ZnTe (I-4m2), neutral H interstitial, under +1.6% of biaxial strain in the (001) plane, 32-atom cell / DFT-PBEsol / net μ_spin per cell 1 Bohr magnetons / largest single-site spin moment (m_max) 0.134 Bohr magnetons